PET-MAD-S 1.6 (machine-learned potential) predicts that MoN$_2$Ti (P3m1) has an energy of formation of -1.1 eV/atom.
r2SCAN predicts that Fe4TeSeO12 (Cmmm) (remark: doubtful: it includes the strain energy of another functional's geometry) has an energy of formation of -1.1 eV/atom.
PBE predicts that ordered Sn$_{0.5}$Ge$_{0.3}$Si$_{0.2}$ (Cm) has an energy of formation of 0.1 eV/atom.
MACE-MPA-0 (machine-learned potential) predicts that AlIn$_2$N$_3$ (C2/c) has an energy of formation of -0.1 eV/atom.
PBE gives Al$_3$As$_2$N (I-4m2) an energy of formation of -0.5 eV/atom.
PBE predicts that Ca$_2$O$_6$TaTi (Fm-3m) (remark: doubtful: it includes the strain energy of another functional's geometry) has an energy of formation of -2.9 eV/atom.
MACE-MPA-0 (machine-learned potential) gives γ-FeH$_2$Ti (Cmmm) an energy of formation of -0.3 eV/atom.
PET-OMat-S (machine-learned potential) predicts that CdCl$_6$Hf (R-3m) (remark: doubtful: it includes the strain energy of another functional's geometry) has an energy of formation of -1.7 eV/atom.
MACE-MPA-0+D3(BJ) (machine-learned potential) gives BaO$_6$SrTi$_2$ (P4mm) an energy of formation of -3.3 eV/atom.
r²SCAN+rVV10 predicts that ordered MoS$_{1.5}$Se$_{0.5}$ (Pmn2$_1$) (remark: doubtful: it includes the strain energy of another functional's geometry) has an energy of formation of -1.0 eV/atom.
vdW-DF-C09 gives FeMnNb$_2$ (P4/mmm) (remark: doubtful: it includes the strain energy of another functional's geometry) an energy of formation of -0.1 eV/atom.
PBE gives Er2Co7B3 (P6/mmm) an energy of formation of -0.4 eV/atom.